DFT results

According to DFT (r2SCAN), Sr3Zn3Si [C2/m] has an interband ε2 (3 eV) of 10 and an interband ε2 (5 eV) of 4.3.
According to DFT (r2SCAN), Mg₃Ir₂In₂ [R3̄m] has an interband ε2 (3 eV) of 11 and an interband ε2 (5 eV) of 4.7.
At the DFT (r2SCAN) level, HfTiSi [P6̄2m] shows an interband ε2 (3 eV) of 16 and an interband ε2 (5 eV) of 9.2.
At the DFT (r2SCAN) level, BaMg₂Si₂ [P2₁/m] shows an interband ε2 (0.5 eV) of 23, an interband ε2 (0.75 eV) of 9.3, an interband ε2 (1 eV) of 7.5, an interband ε2 (1.25 eV) of 6.8, an interband ε2 (1.5 eV) of 8.3 and an interband ε2 (2 eV) of 16.